Simulation summary

When Cs3(O2)2 in Fdd2 is calculated with r2SCAN+rVV10, the formation energy is -1.14 eV per atom.